Computed values

r2SCAN+rVV10 predicts that the etch step (*Si)2(*SiH)SnF + HF(g) + H2O(g) → (*Si)2SnF2 + *SiH2 + H2O(g) (HF breaking the Sn-Si dimer bond, with H2O as the proton's relay; Sn in place of the reacting Si atom) on Si(100)-(2×1), with one H on each dimer atom (1.18 nm² cell) has a length of the newly formed Sn–F bond in the product of 1.94 Å and a length of the newly formed Si–H bond in the product of 1.49 Å. r2SCAN+rVV10 gives the etch step (*O)3SnF + HF(g) → (*O)2SnF2···*OH (HF adding across the Sn-O back bond; Sn in place of the reacting Si atom) on α-cristobalite SiO₂(101) surface with 4.9 single silanols/nm² (computational cell spanning 1.63 nm² in the surface plane) a length of the newly formed Sn–F bond in the product of 1.93 Å and a length of the newly formed O–H bond in the product of 0.97 Å.